Calculated properties

Crystal & Symmetry & System & Functional & Remark & Substitution energy [eV] \\
\hline
orthorhombic NbVO5 & Pnma, orthorhombic & Br substituting for O (site 3 of 4), 1/20 substitution & mBEEF & doubtful: it includes the strain energy of another functional's geometry & 2.9 \\
cubic Y6In2CO & Fm-3m, cubic & N substituting for O, 1/4 substitution & PBEsol & - & 2.4 \\
orthorhombic Hf2ZrIrN & Cmcm, orthorhombic & Pb substituting for Ir, 1/6 substitution & AM05 & doubtful: it includes the strain energy of another functional's geometry & 2.4 \\
trigonal In2Au2Sn & P-3m1, trigonal & Ga substituting for Au, 1/12 substitution & MS-B86bl & doubtful: it includes the strain energy of another functional's geometry & 0.5 \\